First-principles data

1. amorphous organosilicate dielectric (SiCOH) averaging 0.33 methyl groups per silicon atom (simulated as Si30C10O55H30), one H2 molecule, at the bottleneck in one periodic cell, closest contact 2.25 Å between H of the gas and H of the glass, opening centred 2.11 Å from the nearest atom of the undisturbed structure: r2SCAN+rVV10 (remark: not checked against measurements; the glass is a bond-switching model; the top is approximate, as no saddle converged) overall permeation barrier along the optimal minimum-energy path (MEP) through the glass, referenced to the isolated gas species 0.15 eV, diffusion barrier (highest point on the lowest-barrier path through the glass, relative to the lowest-energy site) 0.26 eV, zero-point energy correction to the permeation barrier 0.08 eV
2. low-density non-crystalline SiO2, one Ar atom: PBE0-D3(BJ) on r2SCAN+rVV10 geometries (remark: not checked against measurements; the glass is a bond-switching model; in some cells the top is approximate, as no saddle converged) gas permeation barrier, taken as the maximum insertion energy along the easiest path through the glass with respect to the free gas (median of 5 supercells) 0.04 eV, median diffusion barrier over 5 cells (highest point on the lowest-barrier path through the glass, relative to the lowest-energy site) 0.30 eV
3. SiO2 glass with six Si atoms per OH group (represented by Si36O75H6), one H2O molecule, one amorphous cell, at its Si7O7 ring bottleneck, nearest atom 2.04 Å from the center in the gas-free matrix, minimum penetrant–matrix distance H–O 1.97 Å: r2SCAN+rVV10 (remark: not checked against measurements; the glass is a bond-switching model) overall permeation barrier along the optimal minimum-energy path (MEP) through the glass, referenced to the isolated gas species 0.08 eV, diffusion barrier (highest point on the lowest-barrier path through the glass, relative to the lowest-energy site) 0.87 eV, zero-point energy correction to the permeation barrier 0.10 eV
4. amorphous SiOCN containing 11 atomic percent hydrogen (modeled as Si40O40N18C10H14), one H2 molecule, site: one cell's bottleneck, ring: 11 Si, 5 N, 6 O, center to nearest atom of undisturbed glass: 1.84 Å, shortest contact: H–H 1.86 Å: r2SCAN+rVV10 (remark: not checked against measurements; the glass is a bond-switching model; one of the path's saddles is unconfirmed, so the barrier may be too low) overall permeation barrier along the optimal minimum-energy path (MEP) through the glass, referenced to the isolated gas species 0.00 eV, diffusion barrier (highest point on the lowest-barrier path through the glass, relative to the lowest-energy site) 0.13 eV, zero-point energy correction to the permeation barrier 0.09 eV
5. organosilicate glass (SiCOH) with CH2 as a quarter of its bridges (modelled as Si32C16O48H32), one He atom, at one cell's bottleneck, in a ring of 8 Si, 2 C and 6 O atoms, centred 1.22 Å from the nearest atom of the undisturbed glass, closest contact He to H 2.13 Å: r2SCAN on r2SCAN+rVV10 geometries (remark: not checked against measurements; the glass is a bond-switching model) overall permeation barrier along the optimal minimum-energy path (MEP) through the glass, referenced to the isolated gas species 0.24 eV, diffusion barrier (highest point on the lowest-barrier path through the glass, relative to the lowest-energy site) 0.24 eV
6. amorphous Si28B6P4O75 (BPSG, 3 B : 2 P : 14 Si), one CO molecule, in the ring of 5 Si, 1 B, 1 P and 7 O atoms forming one cell's bottleneck, centered 2.03 Å from the closest atom of the undeformed glass, with a closest contact of 2.41 Å between C and O: r2SCAN on r2SCAN+rVV10 geometries (remark: not checked against measurements; the glass is a bond-switching model) overall permeation barrier along the optimal minimum-energy path (MEP) through the glass, referenced to the isolated gas species 0.96 eV, diffusion barrier (highest point on the lowest-barrier path through the glass, relative to the lowest-energy site) 0.97 eV
7. porous low-k organosilicate glass (SiCOH) with two methyl groups per three Si atoms (simulated as Si27C18O45H54), one Kr atom: PBE0-D3(BJ) on r2SCAN+rVV10 geometries (remark: not checked against measurements; the glass is a bond-switching model; in some cells what the saddle joins is unconfirmed, or a lower path may be missing, or the top is approximate, as no saddle converged) gas permeation barrier, taken as the maximum insertion energy along the easiest path through the glass with respect to the free gas (median of 5 supercells) -0.13 eV, median diffusion barrier over 5 cells (highest point on the lowest-barrier path through the glass, relative to the lowest-energy site) 0.12 eV
8. hydrogenated amorphous SiC with 42 atomic percent hydrogen (simulated as Si40C44H60), one CH4 molecule, at the bottleneck in one periodic cell, closest contact 1.59 Å between H of the gas and H of the glass, opening centred 1.55 Å from the nearest atom of the undisturbed structure: PBE0-D3(BJ) on r2SCAN+rVV10 geometries (remark: not checked against measurements; the glass is a bond-switching model) overall permeation barrier along the optimal minimum-energy path (MEP) through the glass, referenced to the isolated gas species 1.42 eV, diffusion barrier (highest point on the lowest-barrier path through the glass, relative to the lowest-energy site) 1.40 eV
9. P-doped silica glass (PSG, atomic P/Si = 1/8, Si32P4O74 supercell), one NH3 molecule, one amorphous cell, at its Si7O7 ring bottleneck, nearest atom 2.44 Å from the center in the gas-free matrix, minimum penetrant–matrix distance H–O 2.03 Å: r2SCAN+rVV10 (remark: not checked against measurements; the glass is a bond-switching model) overall permeation barrier along the optimal minimum-energy path (MEP) through the glass, referenced to the isolated gas species 0.12 eV, diffusion barrier (highest point on the lowest-barrier path through the glass, relative to the lowest-energy site) 0.91 eV, zero-point energy correction to the permeation barrier 0.11 eV
10. amorphous fluorinated silicon oxide (SiOF) with 7 at.% fluorine (simulation cell Si36F8O68), one H2 molecule, one amorphous cell, at its Si11O11 ring bottleneck, nearest atom 2.19 Å from the center in the gas-free matrix, minimum penetrant–matrix distance H–O 2.29 Å: r2SCAN on r2SCAN+rVV10 geometries (remark: not checked against measurements; the glass is a bond-switching model) overall permeation barrier along the optimal minimum-energy path (MEP) through the glass, referenced to the isolated gas species 0.28 eV, diffusion barrier (highest point on the lowest-barrier path through the glass, relative to the lowest-energy site) 0.32 eV
11. organosilicate glass (SiCOH) with one methyl group to each Si (modelled as Si22C22O33H66), one CO2 molecule, at one cell's bottleneck, centred 2.23 Å from the nearest atom of the undisturbed glass, closest contact O to H 2.40 Å: r2SCAN+rVV10 (remark: not checked against measurements; the glass is a bond-switching model; one of the path's saddles is unconfirmed, so the barrier may be too low) overall permeation barrier along the optimal minimum-energy path (MEP) through the glass, referenced to the isolated gas species -0.08 eV, diffusion barrier (highest point on the lowest-barrier path through the glass, relative to the lowest-energy site) 0.33 eV, zero-point energy correction to the permeation barrier 0.02 eV
12. hydrogenated amorphous carbon (a-C:H) with 36% H (modelled as C96H54), one Ne atom: PBE0-D3(BJ) on r2SCAN+rVV10 geometries (remark: not checked against measurements; the glass is a bond-switching model) gas permeation barrier, taken as the maximum insertion energy along the easiest path through the glass with respect to the free gas (median of 5 supercells) 0.87 eV, median diffusion barrier over 5 cells (highest point on the lowest-barrier path through the glass, relative to the lowest-energy site) 0.84 eV
13. a-Si4O5N2, one Xe atom, at one supercell's bottleneck, ringed by 9 Si, 2 N and 7 O atoms and centred 1.84 Å from the nearest atom of the empty host, with a closest Xe–O contact of 2.61 Å: r2SCAN on r2SCAN+rVV10 geometries (remark: not checked against measurements; a learned potential made the glass) overall permeation barrier along the optimal minimum-energy path (MEP) through the glass, referenced to the isolated gas species 5.44 eV, diffusion barrier (highest point on the lowest-barrier path through the glass, relative to the lowest-energy site) 4.75 eV
14. hydrogenated amorphous silicon, with 10% H (modelled as H12Si108), one CO2 molecule: r2SCAN+rVV10 (remark: not checked against measurements; a learned potential made the glass; for the intact gas, which may also react with the glass; may be too low, as a cell with no path isn't counted) barrier to permeation (highest point of the easiest path through the glass, relative to the free gas, median from one cell) 1.44 eV, barrier to permeation with zero-point energy (highest point of the easiest path through the glass, relative to the free gas, median from one cell) 1.47 eV, barrier to diffusion (highest point of the easiest path through the glass, relative to the lowest site, median from one cell) 1.35 eV, barrier to diffusion with zero-point energy (highest point of the easiest path through the glass, relative to the lowest site, median from one cell) 1.35 eV
15. a-MgSiO3, one H2 molecule, bottleneck of one simulation cell, ring of 2 Mg + 2 Si + 4 O, centred 1.8 Å from the closest atom of the pristine glass, closest contact H···Mg 1.86 Å: PBE0-D3(BJ) on r2SCAN+rVV10 geometries (remark: not checked against measurements; a learned potential made the glass; a lower path may be missing) overall permeation barrier along the optimal minimum-energy path (MEP) through the glass, referenced to the isolated gas species 1.36 eV, diffusion barrier (highest point on the lowest-barrier path through the glass, relative to the lowest-energy site) 1.53 eV
16. hydrogenated amorphous silicon carbonitride (SiCN:H) with 39% H (modelled as Si36N22C28H54), one HCl molecule, at one cell's bottleneck, centred 0.98 Å from the nearest atom of the undisturbed glass, closest contact H to H 2.05 Å: rev-vdW-DF2 on r2SCAN+rVV10 geometries (remark: not checked against measurements; the glass is a bond-switching model; for the intact gas, which may also react with the glass; the gas reacts beyond the saddle) overall permeation barrier along the optimal minimum-energy path (MEP) through the glass, referenced to the isolated gas species 1.73 eV, diffusion barrier (highest point on the lowest-barrier path through the glass, relative to the lowest-energy site) 2.21 eV
17. amorphous SiBCN containing 8 atomic percent hydrogen (modeled as Si28B24N54C8H10), one CO2 molecule: r2SCAN on r2SCAN+rVV10 geometries (remark: not checked against measurements; the glass is a bond-switching model; for the intact gas, which may also react with the glass; may be too low, as a cell with no path isn't counted; in some cells the gas reacts beyond the saddle) gas permeation barrier, taken as the maximum insertion energy along the easiest path through the glass with respect to the free gas (median of 3 supercells) 1.10 eV, median diffusion barrier over 3 cells (highest point on the lowest-barrier path through the glass, relative to the lowest-energy site) 1.30 eV
18. a-SiN:H with 20 at.% H (Si44N62H26 model), one Ar atom: PBE0-D3(BJ) on r2SCAN+rVV10 geometries (remark: not checked against measurements; the glass is a bond-switching model) gas permeation barrier, taken as the maximum insertion energy along the easiest path through the glass with respect to the free gas (median of 5 supercells) 3.06 eV, median diffusion barrier over 5 cells (highest point on the lowest-barrier path through the glass, relative to the lowest-energy site) 2.67 eV